magnesium aluminate spinel, Ta_{Al}, with the pure elements as reservoirs | r²SCAN with HSE06 band edges (remark: not checked against measurements) | formation energy with the Fermi level at midgap: 2.44 eV | stable charge state q at midgap EF: 2 e
4H-silicon carbide, Br_{C}, 4H polytype, hexagonal (h) C site, charge +3 | HSE06 (partly with r²SCAN force constants) + T-matrix (remark: not checked against measurements; the defect's scattering is probably a little low; a charged defect's resonance can depend on the cell's size; from a small supercell, whose images affect the defect strongly) | lowest resonance frequency of phonon scattering from scattering phase shifts, sharp and broad resonances alike: 5.1 THz
shorted FeCAP made of (111)-oriented Pca21 Hf0.5Zr0.5O2 and Ru(0001) electrodes, 6 cation planes thick, ordered alloy, hcp Ru strained to fit the film, abrupt single-domain model, polarization counted from cubic fluorite, with Hf in place of all the outermost cations at its top interface, polarized toward the top interface, at the interface that the polarization points away from | r²SCAN+rVV10 (remark: not checked against measurements) | interface distance d from the film's terminal cations to the electrode's first atomic layer: 2.89 Å | buckling of the first electrode layer: 0.15 Å | areal Bader charge density of the nearer half of the electrode: 1.33 e/nm² | average Bader charge per O atom in the film's outermost O layer: -1.24 e | maximum vertical offset Δz of the film's O from its outermost cations (positive toward the electrode): 0.97 Å
Zr(NMe2)4 adsorbed on bare MgO(100), coverage 0.71 per nm², intact | r²SCAN+rVV10 (remark: not checked against measurements) | ΔE_ads (negative means binding): -1.94 eV
Si0.5Ge0.5(100)(2×1) with two H per dimer (one on each atom), etch step (*GeH)(*Si)2SiH + Cl2(g) → (*Si)2SiHCl + *GeHCl (Cl2 breaking the Si-Ge dimer bond), at the Si that starts bonded to H at 1.49, Si at 2.35, Si at 2.36 and Ge at 2.46 Å, whose 2.46 Å bond breaks, 1.22 nm² cell | transition-state theory on HSE06-D3(BJ)//r²SCAN+rVV10 (remark: r2SCAN+rVV10 missed its lab check on barriers; a lower path may exist; for an etchant aimed at that atom, though a free one may go elsewhere; one random arrangement of the alloy) | log base 10 of the number of barrier crossings per second per open site from the gas at 25 °C and 1 Torr: -2.5 | log base 10 of the number of barrier crossings per second per open site from the gas at 250 °C and 1 Torr: -0.1 | log base 10 of the number of barrier crossings per second per open site from the gas at 600 °C and 1 Torr: 1.3 | decadic logarithm of the barrier-crossing rate constant in s⁻¹ from the adsorbed state at 25 °C: 3.3 | decadic logarithm of the barrier-crossing rate constant in s⁻¹ from the adsorbed state at 250 °C: 7.3 | decadic logarithm of the barrier-crossing rate constant in s⁻¹ from the adsorbed state at 600 °C: 9.3
SiO2 on Si0.5Ge0.5(001) with the in-plane lattice parameter of the Si0.5Ge0.5 fixed to that of Si, Si dangling bond (backed by two Si and one Ge, a model of the Pb1 centre) near the interface, 1.0 Å into the Si0.5Ge0.5 from interface 1, total charge 0, reaction: Si• + HCl → Si-Cl + H | HISS (remark: one path at one site in one model; not checked against measurements) | initial-state energy, EIS, with the lone neutral dangling bond and HCl in the gas phase as the energy zero: 0.17 eV | final-state energy, EFS, with the bare neutral dangling bond and HCl in the gas phase as the energy zero: 1.41 eV | asymptotic reaction energy (separated reactants to separated products): 1.39 eV
thermal ALD of ScSi on Sc/Si-terminated ScSi(010) (axes c < a < b) from Sc(N(CH3)2)3, then Si3H8, doses: 10 Pa for 2 s then 100 Pa for 10 s, with 5 s purges | a mean-field microkinetic model on RPBE//rev-vdW-DF2 (worse than guessing on published processes) (remark: this model missed its lab check; the model has no silicide that is richer in Si; growth from the precursor alone may be false; the model has no sink for the precursor's carbon, so any that stays limits growth; saturation is unsure, as dense layers rebuild the surface; no growth of ScSi, with solid SiC favoured; that may be false, as this functional puts deposition too far uphill) | net Sc gain per ALD cycle at a substrate temperature of 100 °C: 0.00 atoms/nm²
bare RuO2(110) surface, ordered monolayer of the alcohol C12H26O (R-OH → RO* + H*, R = dodecyl, H* on a surface anion), 5.1 molecules per nm², 2 per cell | BEEF-vdW on rev-vdW-DF2 geometries (remark: this kind of calculation missed its lab check; r2SCAN+rVV10's magnetism here may be an artefact; such changes were mostly too negative; protons moved, so the layer isn't quite the equation's product; without spin, though the layer may be magnetic) | ΔΦ: -1.33 eV
amorphous Al2O3 on β-Ga2O3(-201), O atom (bonded to 3 Al at 1.76 to 1.84 Å; 2.2 Å from the defect's centre; 2.8 Å into the amorphous Al2O3 from the interface) at an O vacancy (charge +2; 4.4 Å into the amorphous Al2O3 from the interface) in a stack | PBEsol ΔSCF on HSE06 geometries (remark: atoms' shifts narrowly missed their lab check; one small model of the interface; the glass has partly ordered) | O 1s chemical shift relative to the same atom in the absence of the defect: 2.15 eV | O 1s chemical shift due to initial-state effects, relative to the same atom in the defect-free system: 2.16 eV | O 1s chemical shift due to final-state effects, relative to the same atom in the defect-free system: -0.01 eV
low-cristobalite SiO2(101) (NH2 coverage: 4.9 nm⁻²), band of the Si-N stretch of NH2 bonded to Si (mixed with the motion of the slab's own bonds; 7 modes per cell) at the reacting site before the step N-H* + HfCl4 → N-HfCl3* + HCl, 1.6 nm² cell | r²SCAN+rVV10 (remark: one of several forms of this termination) | mean internuclear distance r of the bonds taking part in the stretch: 1.707 Å | Cartesian interatomic force constant along the bond: 22.5 eV/Å²
(100)-oriented orthorhombic Hf0.5Zr0.5O2 on amorphous SiO2, O atom (bonded to 2 Hf at 1.99 to 2.66 Å and 1 Zr at 2.02 Å; 2.9 Å from the defect's centre; 3.1 Å into the orthorhombic Hf0.5Zr0.5O2 from the interface) at an O vacancy (charge 0; 4.5 Å into the orthorhombic Hf0.5Zr0.5O2 from the interface) in a stack | hybrid DFT (HSE06) (remark: one small model of the interface; the alloy is an ordered stand-in) | q_IAO(O) in the ground state: -0.76 e
HfSiO4 (I41/amd), Ni on Hf's site, charge 0, spin 1, about C1 symmetry, nucleus: O with 1 Si at 1.63 Å, 1 Hf at 2.06 Å and 1 Ni at 2.14 Å, 2.14 Å from the atom with the most spin | hybrid DFT (HSE06) | Fermi contact hyperfine coupling a_iso of ¹⁷O: -16.4 MHz | A_dip(¹⁷O) (A∥ = A_iso + 2A_dip): -3.88 MHz | integrated spin magnetization in the atom's Voronoi volume: 0.034 electrons | s-orbital spin population in the atom's PAW sphere: 0.004 electrons | p-orbital spin population in the atom's PAW sphere: 0.028 electrons
layered hexagonal (held flat) Al0.75Sc0.25N with Ca on 4.17% of the cation sites and Si on 4.17% of the cation sites, stress-free, one quasi-random Al32Sc12Si2Ca2N48 cell | DFT (LDA) (remark: not checked against measurements) | relative energy with respect to the wurtzite phase: 85.0 meV per formula unit
wurtzite AlN with Li on 16.7% of the cation sites and Ta on 16.7% of the cation sites, stress-free, one quasi-random Al32Li8Ta8N48 cell | HSE06 on r²SCAN+rVV10 geometries (remark: this method missed its lab check) | calculated Eg (counting any defect levels): 1.7 eV
initially bare α-Al2O3(1-102) slab carrying 4.1 adsorbed HBr per nm², 1.22 nm² cell | r²SCAN+rVV10 | mean Bader charge of added H bonded to 1 O: 0.61 e | average H-O distance for added H with 1 bonded O neighbors: 0.998 Å
interstitial O near the HfO2/GaN(0001) interface, 3.5 Å into the amorphous HfO2 from interface 1, the Ga face, (0001), of GaN against HfO2, bonded to 3 Hf + 1 O at charge 0, bonded to 4 Hf at charge -2 | hybrid DFT (HSE06) (remark: one site in one model; shallow levels aren't counted; includes a wider rearrangement of the stack) | stable charge state q at EF = EV (GaN): 0.00 e | most stable defect charge when the Fermi energy is at the bottom of the GaN conduction band: -2 e